First-principles data

DFT-PBE run on Cu6Ni (100) (No. 12), 8.4 Å film finished: surface energy per unit area = 1.52 J/m²
DFT-PBEsol run on Janus PtSSe (P3m1), sheet, 3 layers finished: calculated E_gap = 0.00 eV
DFT-PBE run on Ga3Zr (No. 12), neutral H interstitial defect (H_i), 32-atom cell finished: D(E) averaged from about 0.4 eV below to about 0.4 eV above EF = 0.244 states/eV per atom
DFT-r2SCAN run on VTiSiGe (No. 25), In dopant on a Si site (In_Si), 25% In finished: a-axis lattice constant = 2.902 Å, b = 8.304 Å, c-axis lattice parameter = 5.018 Å, mean dopant-site bond length (CN = 12) = 2.827 Å, volumetric strain based on volume per atom = 4.175 %